First-principles data

distorted form of the adsorbate-free c-TaN(100) surface, Ta atom (bonded to 5 Cl, and to N and 2 Ta of the surface) of intact adsorbed TaCl5, adsorbed at a surface density of 0.65 × 10¹⁴ per cm² by RPBE ΔSCF on r2SCAN+rVV10 geometries (remark: not checked against measurements; the thin slab distorts; the surface is metastable, as it has a lower form; the slab is probably too thin, so it may be 0.4 eV off; less sure for a transition metal in a compound) -> XPS chemical shift of Ta 4f7/2 vs. Ta bonded to 5 Cl in TaCl₅(g) (adsorbate-free surface work function added) -6.51 eV